Task: estimate the LDA result for tetragonal Y2IrRh (P4/mmm, no. 123).
Answer: electronic density of states near the Fermi level (within about 0.4 eV) 0.433 states/eV per atom

Task: estimate the MS2 result for monoclinic Al2Ga3N3As2 (C2, no. 5) (remark: doubtful: it includes the strain energy of another functional's geometry).
Answer: heat of formation -0.57 eV/atom

Q: What does PBEsol give for a neutral Sc-on-Sr antisite (Sc_Sr) in tetragonal SrSc2In3 (P4/mmm, no. 123) (24-atom cell, μ_i = μ_i(pure element))?
A: The formation energy E_f is 0.38 eV.

Task: estimate the Stillinger-Weber (force field) result for monoclinic ZnCd4S2Te3 (Cm, no. 8).
Answer: G_H 24.97 GPa, E_VRH 64.58 GPa, highest Γ-point phonon frequency of the simulation cell 399.4 cm^-1, Poisson's ratio (Voigt–Reuss–Hill average) 0.293, longitudinal sound velocity v_l (polycrystalline) 3.921 km s⁻¹ and S-wave velocity of the polycrystalline material 2.121 km s⁻¹

Task: estimate the PBEsol result for Sc4Ru2PdGa (R-3m) (remark: without LO-TO splitting).
Answer: highest phonon wavenumber at q = 0 (without LO–TO splitting) 261 cm^-1

Q: What does r2SCAN give for a substitutional Cl impurity at the S site (Cl_S) in rhombohedral CdGaAsS (R3m, no. 160) (1 out of 13)?
A: The computed largest gap near E_F is 0.922 eV and the computed E_LUMO − E_HOMO is 0.000 eV.

Task: estimate the r2SCAN result for a neutral Al-on-Tl antisite (Al_Tl) in monoclinic TlAlI4 (P2_1/c, no. 14) (supercell of 24 atoms).
Answer: average outward movement of the atoms coordinating the defect site -0.040 Å and largest displacement of a host atom 0.195 Å

Q: What does r²SCAN+SOC give for Ta on a lattice site (Ta_Bi) in Bi-I (1 out of 32) (remark: doubtful)?
A: The electronic density of states near the Fermi level (within about 0.4 eV) is 0.332 states/eV per atom.

Task: estimate the r2SCAN result for an orthorhombic Ti2Ru(0 1 0) slab (Cmcm, no. 63) (19.8 Å thick film).
Answer: average nearest-neighbor distance ⟨d_NN⟩ 2.580 Å, distance between the top and bottom atomic planes of the slab 17.83 Å and separation of the closest pair of atoms 2.438 Å

Task: estimate the PBEsol result for neutral O at an interstitial site (O_i) in rhombohedral BaSrZnAl (R3m, no. 160) (supercell of 28 atoms).
Answer: electronic density of states near the Fermi level (within about 0.4 eV) 0.932 states/eV per atom

Q: What does PBEsol give for Pt2SnBi (Pmmn)?
A: The mean atomic volume is 21.3 Å^3/atom.

Q: What does r2SCAN give for an orthorhombic Y6Rh5Cu(0 1 0) slab (Cmmm, no. 65) (14.3 Å thick film)?
A: The specific surface energy is 1.32 J/m^2.

Task: estimate the PET-MAD-S 1.6 (machine-learned potential) result for a substitutional Zn impurity at the Mg site (Zn_Mg) in orthorhombic Mg2La3Au3Sn (Amm2, no. 38) (1 out of 8).
Answer: substitution energy 0.23 eV

Task: estimate the r²SCAN+D3(BJ) result for a substitutional Bi impurity at the Si site (Bi_Si) (site 1 of 2) in β-B3Si (1 out of 16).
Answer: substitution energy 2.86 eV

Task: estimate the PET-OMat-S (machine-learned potential) result for trigonal Li2BaSrBi2 (P-3m1, no. 164).
Answer: wavenumber of the lowest-lying optical phonon at the Brillouin zone centre (negative if imaginary) 50.96 cm^-1

Task: estimate the r2SCAN result for a rhombohedral Ga2Al2BAs5(11-20) slab (R3m, no. 160) (3.9 Å thick film).
Answer: ionization potential 5.62 eV

Q: What does CAM-B3LYP give for a neutral S-on-Cd antisite (site 5 of 6) in Cd8S7Se (Pmm2) (32-atom cell)?
A: The computed largest gap near E_F is 4.258 eV and the computed E_LUMO − E_HOMO is 4.258 eV.

Task: estimate the PBEsol result for a substitutional P impurity at the As site (P_As) in rhombohedral Tl3AsS3 (R3m, no. 160) (1-in-4 doping, with +1.6% equibiaxial strain parallel to (0001)).
Answer: length of lattice vector a 9.598 Å, unit cell dimension c 6.789 Å, average distance from the impurity site to the 3 nearest atoms 2.123 Å and volume change per atom -0.854 %

Task: estimate the r2SCAN result for a substitutional Br impurity at the Te site (Br_Te) in orthorhombic La2NTe (Cccm, no. 66) (1 out of 8).
Answer: substitution energy -0.15 eV

Q: What does HSE06 give for Al substituting for Zn in La6Ru2Zn (C2/m) (1 in 4) (remark: doubtful: it includes the strain energy of another functional's geometry)?
A: The substitution energy is -0.11 eV.

Task: estimate the r2SCAN result for a neutral missing O atom (v_O) (site 3 of 3) in alpha-BiSeO3Cl (supercell of 24 atoms).
Answer: computed largest gap near E_F 2.473 eV and computed E_LUMO − E_HOMO 2.473 eV

Task: estimate the HSE06 result for monoclinic BaSr3SnS5 (Cm, no. 8) (remark: doubtful: it includes the strain energy of another functional's geometry).
Answer: E_mix (ref. Sr4SnS5 and Ba4SnS5, both I4/m) 9.004 meV per atom

Task: estimate the HSE06 result for Si substituting for Ge in Na2BeGeSe4 (I-4) (1 in 4).
Answer: computed largest gap near E_F 3.002 eV and computed E_LUMO − E_HOMO 3.002 eV

Q: What does r2SCAN give for tetragonal Sr2MnReSi2 (P-4m2, no. 115) (remark: doubtful: the cell and its end members may not have kept one structure)?
A: The E_mix (ref. SrMnSi and SrReSi, both P4/nmm) is -61.46 meV per atom.

Q: What does TM give for a tetragonal RhPtCu4(1 1 0) slab (P4/mmm, no. 123) (5.7 Å thick film) (remark: doubtful: it includes the strain energy of another functional's geometry)?
A: The specific surface energy is 2.35 J/m^2.

Q: What does PBEsol give for monoclinic RbKPb2Sb2 (Cm, no. 8)?
A: The length of lattice vector a is 7.851 Å, the lattice parameter b is 4.554 Å, the unit cell dimension c is 12.88 Å, the volumetric mass density is 5.644 g/cm³, the average nearest-neighbor distance ⟨d_NN⟩ is 3.163 Å and the K–neighbour distance averaged over the 7 closest atoms is 3.634 Å.

Task: estimate the r2SCAN result for a neutral Ca-on-Ag antisite (Ca_Ag) in orthorhombic Ca2Ag (Pnma, no. 62) (24-atom cell, Ca-rich growth conditions).
Answer: formation energy E_f 1.08 eV

Task: estimate the OFR2 result for tetragonal Ta3TiMo2Pt2 (I4mm, no. 107) (remark: doubtful: it includes the strain energy of another functional's geometry).
Answer: E_mix (ref. Ti2MoPt and Ta2MoPt, both P4/mmm) -14.76 meV per atom

Q: What does SOGGA give for a substitutional C impurity at the N site (C_N) (next to 3 Hf and 3 Mo) in hexagonal HfZrMoN3 (P6_3mc, no. 186) (1 out of 24)?
A: The electronic density of states near the Fermi level (within about 0.4 eV) is 0.447 states/eV per atom.

Task: estimate the r2SCAN result for As substituting for Se in KCuSe (P63/mmc) (1 in 8).
Answer: length of lattice vector a 4.137 Å, unit cell dimension c 9.795 Å, average distance from the impurity site to the 3 nearest atoms 2.329 Å and volume change per atom 0.518 %

Task: estimate the LDA result for a 2D sheet of monoclinic ordered W0.2Mo0.8Se2 (Cm, no. 8) (number of layers: 1) (remark: doubtful: it includes the strain energy of another functional's geometry).
Answer: heat of formation -0.59 eV/atom

Q: What does HISS give for a tetragonal YScInN3(1 0 0) slab (P4/nmm, no. 129) (9.9 Å thick film)?
A: The ionization potential is 4.40 eV.